1. 4H-silicon carbide, H(i) center, 4H polytype, charge +1, no free-carrier scattering, 1e20 defects/cm³: PBEsol (partly with r2SCAN force constants) + T-matrix and Boltzmann transport (remark: the same calculation in r2SCAN missed its lab check on dopants that give free carriers; the defect's scattering is probably a little low; rough, as an atom is too loosely held to be harmonic; rough, as it relaxed to another structure than r2SCAN's; that move may be an artifact of one k-point; rough, as its distortion may be an artifact of one k-point) mean phonon-defect scattering rate (2 THz) 0.040 ns⁻¹, mean phonon-defect scattering rate (3 THz) 0.25 ns⁻¹, mean phonon-defect scattering rate (4 THz) 1.2 ns⁻¹, mean phonon-defect scattering rate (6 THz) 70 ns⁻¹, mean phonon-defect scattering rate (8 THz) 52 ns⁻¹, mean phonon-defect scattering rate (12 THz) 67 ns⁻¹